First-principles data

* 4H-SiC in P63mc, interstitial Cr, 4H polytype, charge +1, 1 unpaired electron, no free-carrier scattering, 1e20 defects/cm³: r2SCAN + T-matrix and Boltzmann transport (remark: this method missed its lab check on dopants that give free carriers; the defect's scattering is probably a little low; leaves out scattering by the defect's spin or reorientation) 300 K lattice thermal conductivity k_⊥c 237 W/m·K, c-axis lattice thermal conductivity κ_L at 300 K 200 W/m·K